Simulation summary

## Ti2Ni2GaBi in I-42d
DFT (r2SCAN) results
mean Bader atomic volume of titanium: 11.2 Å³
mean Bader atomic volume of nickel: 16.8 Å³
mean Bader atomic volume of gallium: 17.9 Å³
mean Bader atomic volume of bismuth: 26.2 Å³

## Zn₃Au₂Y₂ in C2/m, No. 12
DFT (r2SCAN) results
D(EF): 0.45 per eV per atom

## RbInSnCl4 in I4mm
r2SCAN+rVV10 results
electron DOS mass mde: 2.1 m0
CB effective density of states at 300 K: 7.8e+19 cm^-3
splitting between the lowest and second-lowest conduction bands: 0.00 eV
effective mass of holes: 0.21 m0
hole density-of-states effective mass: 0.77 m0
NV (300 K): 1.7e+19 cm^-3

## Co₂CuRb₄O₇ in P1̄, No. 2
hybrid DFT (HSE06) results
calculated smallest direct gap: 2.84 eV